Calculated properties

At the r2SCAN+rVV10 level, monoclinic (P21/c) ZrO2 with C on 12.5% of the cation sites (stress-free, one quasi-random Zr28C4O64 cell) shows an average Bader charge of C of 2.39 e, an average Bader charge of Zr of 2.67 e and an average Bader charge of O of -1.32 e. At the r2SCAN+rVV10 level, HfO2 with the monoclinic P21/c structure and 12.5% cationic substitution by C (0 GPa, Hf28C4O64 quasirandom supercell, single configuration) shows an average Bader charge of C of 2.36 e, an average Bader charge of Hf of 2.72 e and an average Bader charge of O of -1.34 e. At the r2SCAN+rVV10 level, polar orthorhombic (Pca21) ZrO2 with C on 3.12% of the cation sites (0 GPa, Zr31CO64 quasirandom supercell, single configuration) shows an average Bader charge of C of 2.36 e, an average Bader charge of Zr of 2.69 e and an average Bader charge of O of -1.34 e.